- FeCrCN (P3m1), 1:1 superlattice: PET-OMat-S (machine-learned potential) incompressibility 201 GPa